Simulation summary

## trigonal Nb2Mo2CN3 (P3m1)
optB88-vdW results
remark: doubtful: it includes the strain energy of another functional's geometry
formation energy: -0.82 eV atom⁻¹

## ScTi7 (P-6m2)
r²SCAN-L results
remark: doubtful: it includes the strain energy of another functional's geometry
formation energy: 0.03 eV atom⁻¹